DFT results

## α-cristobalite SiO$_2$(101) with a single-silanol density of 4.9 nm⁻², band of the Mo-O stretch of O bonded to Mo (one mode per cell) at the reacting site after the step O-MoOCl3* + NH3 → O-MoOCl2(NH2)* + HCl (earlier: MoOCl4 binds at O-H and loses Cl as HCl), 1.6 nm² supercell
rev-vdW-DF2 results
remark: the product may have lower forms
average interatomic distance in the bonds that stretch: 1.666 Å